Formula, Space group, Case, Functional, Remark, Result
L12 FePd3, Pm-3m, "As atom occupying a Fe lattice site (AsFe), 1 of 8 replaced", PBEsol+DMFT, -, largest screened d-shell local moment in the paramagnetic phase 3.051 Bohr magnetons; maximum instantaneous local moment of a d shell 3.154 Bohr magnetons
Ta4TiC5, Immm, "(010) surface, 4.4 Å film", PBEsol+DMFT, -, largest screened d-shell local moment in the paramagnetic phase 0.079 Bohr magnetons; maximum instantaneous local moment of a d shell 1.518 Bohr magnetons; quasi-particle mass in units of the bare band mass 1.029
NiPtSi4, P4/mmm, -, PBEsol+DMFT, -, largest screened d-shell local moment in the paramagnetic phase 0.040 Bohr magnetons; maximum instantaneous local moment of a d shell 0.980 Bohr magnetons; quasi-particle mass in units of the bare band mass 1.030
GdV4Mn3O12, Im-3, "neutral Mn vacancy (Vac_Mn), supercell size: 40 atoms", PBEsol+DMFT, -, largest screened d-shell local moment in the paramagnetic phase 3.976 Bohr magnetons; maximum instantaneous local moment of a d shell 4.045 Bohr magnetons
1T''-VTe2, -, -, PBEsol+DMFT, -, largest screened d-shell local moment in the paramagnetic phase 1.342 Bohr magnetons; maximum instantaneous local moment of a d shell 2.281 Bohr magnetons; quasi-particle mass in units of the bare band mass 2.026
CuBC4N4, P-43m, "Ru substituting for Cu, 1 in 4", PBEsol+DMFT, -, largest screened d-shell local moment in the paramagnetic phase 2.518 Bohr magnetons; maximum instantaneous local moment of a d shell 2.663 Bohr magnetons
Fe7B3, P63mc, -, PBEsol+DMFT, -, largest screened d-shell local moment in the paramagnetic phase 0.844 Bohr magnetons; maximum instantaneous local moment of a d shell 1.937 Bohr magnetons
SrRu2O6, P-31m, -, PBEsol+DMFT, -, largest screened d-shell local moment in the paramagnetic phase 0.812 Bohr magnetons; maximum instantaneous local moment of a d shell 1.862 Bohr magnetons
VNi6In, P4/mmm, -, PBEsol+DMFT, -, largest screened d-shell local moment in the paramagnetic phase 0.130 Bohr magnetons; maximum instantaneous local moment of a d shell 1.880 Bohr magnetons; quasi-particle mass in units of the bare band mass 1.391
Co2Cu3Al2, R3m, -, PBEsol+DMFT, -, largest screened d-shell local moment in the paramagnetic phase 1.247 Bohr magnetons; maximum instantaneous local moment of a d shell 1.753 Bohr magnetons; quasi-particle mass in units of the bare band mass 2.714
TiV2MoN4, P3m1, -, PBEsol+DMFT, -, largest screened d-shell local moment in the paramagnetic phase 0.287 Bohr magnetons; maximum instantaneous local moment of a d shell 1.784 Bohr magnetons
ZrTiGe4O12, C2, -, PBEsol+DMFT, -, largest screened d-shell local moment in the paramagnetic phase 0.040 Bohr magnetons; maximum instantaneous local moment of a d shell 1.169 Bohr magnetons
full-Heusler Co2FeAl, -, -, PBEsol+DMFT, -, largest screened d-shell local moment in the paramagnetic phase 2.561 Bohr magnetons; maximum instantaneous local moment of a d shell 2.774 Bohr magnetons
Nb4V3C2N5, Imm2, "Ta atom occupying a Nb lattice site (Ta_Nb) (site 3 of 4), 25% Ta-doped", PBEsol+DMFT, "doubtful: the run may have ended in a false, metastable or unconverged electronic or spin state", largest screened d-shell local moment in the paramagnetic phase 1.951 Bohr magnetons; maximum instantaneous local moment of a d shell 2.431 Bohr magnetons
CrIr2Rh, Ama2, "(100)-oriented surface, slab thickness = 8.5 Å", PBEsol+DMFT, -, largest screened d-shell local moment in the paramagnetic phase 2.671 Bohr magnetons; maximum instantaneous local moment of a d shell 3.240 Bohr magnetons
cubic perovskite BaMoO3, Pm-3m, -, PBEsol+DMFT, -, largest screened d-shell local moment in the paramagnetic phase 0.491 Bohr magnetons; maximum instantaneous local moment of a d shell 1.790 Bohr magnetons
CaCu2O3, Pmmn, "Cl atom occupying an O lattice site (ClO) (4-fold site), 1 of 24 replaced", PBEsol+DMFT, -, largest screened d-shell local moment in the paramagnetic phase 0.670 Bohr magnetons; maximum instantaneous local moment of a d shell 0.934 Bohr magnetons
AgCoF4, P2/m, -, PBEsol+DMFT, -, largest screened d-shell local moment in the paramagnetic phase 2.854 Bohr magnetons; maximum instantaneous local moment of a d shell 2.882 Bohr magnetons
Pd4Te, P-421c, "(001)-oriented surface, slab thickness = 14.4 Å", PBEsol+DMFT, -, largest screened d-shell local moment in the paramagnetic phase 0.053 Bohr magnetons; maximum instantaneous local moment of a d shell 0.666 Bohr magnetons; quasi-particle mass in units of the bare band mass 1.074
V2Pd3Au3, Fmmm, -, PBEsol+DMFT, -, largest screened d-shell local moment in the paramagnetic phase 2.854 Bohr magnetons; maximum instantaneous local moment of a d shell 3.108 Bohr magnetons
CdNiF4, Cmmm, "(010)-oriented surface, slab thickness = 10.4 Å", PBEsol+DMFT, -, largest screened d-shell local moment in the paramagnetic phase 1.939 Bohr magnetons; maximum instantaneous local moment of a d shell 1.955 Bohr magnetons
Ti6CuTe2, P-62m, -, PBEsol+DMFT, -, largest screened d-shell local moment in the paramagnetic phase 0.162 Bohr magnetons; maximum instantaneous local moment of a d shell 1.685 Bohr magnetons; quasi-particle mass in units of the bare band mass 1.242
Mn2CoGa, F-43m, "Pd atom occupying a Co lattice site (PdCo), 1 of 8 replaced", PBEsol+DMFT, -, largest screened d-shell local moment in the paramagnetic phase 3.380 Bohr magnetons; maximum instantaneous local moment of a d shell 3.579 Bohr magnetons
W2VSnS8, Imm2, -, PBEsol+DMFT, -, largest screened d-shell local moment in the paramagnetic phase 0.962 Bohr magnetons; maximum instantaneous local moment of a d shell 1.942 Bohr magnetons
Ba2TaRuO6, Fm-3m, "Nb atom occupying a Ta lattice site (NbTa), 1 of 4 replaced", PBEsol+DMFT, -, largest screened d-shell local moment in the paramagnetic phase 0.877 Bohr magnetons; maximum instantaneous local moment of a d shell 1.385 Bohr magnetons
Sr2Fe2OS2F2, I4/mmm, -, PBEsol+DMFT, -, largest screened d-shell local moment in the paramagnetic phase 3.750 Bohr magnetons; maximum instantaneous local moment of a d shell 3.786 Bohr magnetons
CoAg, P3m1, "(11-20) surface, 4.0 Å film", PBEsol+DMFT, -, largest screened d-shell local moment in the paramagnetic phase 1.680 Bohr magnetons; maximum instantaneous local moment of a d shell 1.892 Bohr magnetons; quasi-particle mass in units of the bare band mass 6.597
TaRu3, Pm-3m, -, PBEsol+DMFT, -, largest screened d-shell local moment in the paramagnetic phase 0.160 Bohr magnetons; maximum instantaneous local moment of a d shell 1.549 Bohr magnetons; quasi-particle mass in units of the bare band mass 1.200
TiZr8, P6/mmm, -, PBEsol+DMFT, -, largest screened d-shell local moment in the paramagnetic phase 0.247 Bohr magnetons; maximum instantaneous local moment of a d shell 1.624 Bohr magnetons; quasi-particle mass in units of the bare band mass 1.061
SrNi2Ge, P63/mmc, "neutral Sr vacancy, 32-atom cell", PBEsol+DMFT, -, largest screened d-shell local moment in the paramagnetic phase 0.078 Bohr magnetons; maximum instantaneous local moment of a d shell 0.972 Bohr magnetons
Ag3Ni3TeO8, C2/m, "neutral Ag vacancy (VAg) (site 2 of 2), supercell size: 30 atoms", PBEsol+DMFT, -, largest screened d-shell local moment in the paramagnetic phase 1.835 Bohr magnetons; maximum instantaneous local moment of a d shell 1.886 Bohr magnetons
TiCr2AlC2, P63/mmc, "B atom occupying a C lattice site (BC), 1 of 16 replaced", PBEsol+DMFT, -, largest screened d-shell local moment in the paramagnetic phase 0.824 Bohr magnetons; maximum instantaneous local moment of a d shell 2.086 Bohr magnetons